Simulation summary

| crystal | symmetry | system | functional | remark | electron affinity [eV] | expt. |
|---|---|---|---|---|---|---|
| BiSbTe3 | R3m | 2D form, 1L nanosheet | LDA | - | 4.30 | - |
| WSSe | - | neutral W vacancy in a sheet, 36-atom cell | r²SCAN | doubtful | 4.81 | - |
| GeC5(11-20) | P3m1 | thickness t = 5.5 Å | HSE03 | - | 4.94 | - |
| La2GeBr2 | R-3m | 2D form, 1L nanosheet | BLYP+D3 | - | 3.91 | - |
| Cd3SeTe2(100) | I-4m2 | thickness t = 4.5 Å | HSE06@PBE | - | 3.31 | - |
| GaInS2 | R3m | 2D form, 1L nanosheet | LDA | doubtful | 4.23 | - |
| La2O2Se | P-3m1 | (11-20) surface, 4.0 Å film | GGA-PBE | - | 1.91 | - |
| Zr2Se3S3 | Pm | 2D form, 1L nanosheet | PBE+D3(BJ) | doubtful | 4.74 | - |
| GeSiO4(010) | Cmmm | thickness t = 12.3 Å | MS2 | - | 5.19 | - |
| zinc-blende SiGe(110) | F-43m | H-terminated 9.9 Å slab | GGA-PBE | - | 3.42 | - |
| SiSSe | P3m1 | 2D form, 2L | r²SCAN+D3(BJ) | doubtful | 5.47 | - |
| CdCl2 | R-3m | 2D form, 2L | PBE+D3(BJ) | - | 4.22 | - |
| Pb5Se3Te2(100) | C2/m | thickness t = 6.4 Å | vdW-DF | - | 3.73 | - |
| Ga8Te3SeS4 | - | 2D form | GGA-PBE | doubtful | 3.95 | - |
| 3R-MoSSe | - | 2D form, 3L | r²SCAN+D3(BJ) | doubtful | 3.82 | - |
| InAgCl4 | C2/m | 2D form, 1L nanosheet | HSE06 | - | 4.11 | - |
| SnZrS2Se2 | - | 2D form | r²SCAN | - | 6.29 | - |
| Ge4H | - | 2D form | optB88-vdW | - | 4.05 | - |
| corundum-type In2O3 | R-3c | (0001) surface, 9.8 Å film | GGA-PBE | - | 5.02 | In2O3 (Ia-3): electron affinity = 4.45 eV |
| zinc-blende CdSe(110) | F-43m | thickness t = 4.4 Å | MS2 | - | 3.73 | CdSe (hexagonal, P63mc): electron affinity = 4.95 eV |
| CsTlClI | P4mm | (110) surface, 7.0 Å film | HSE06@PBE | - | 1.50 | - |
| w-AlN(10-10) | - | thickness t = 10.8 Å | GGA-PBE | - | 3.01 | AlN (wurtzite, P63mc): electron affinity = 1.9 eV (298 K) |
| tetragonal scheelite BiVO4 | I41/a | (001) surface, 11.6 Å film | r²SCAN | - | 5.04 | - |
| In2SeS | P-3m1 | 2D form, 2L | revPBE+D3(BJ) | - | 4.63 | - |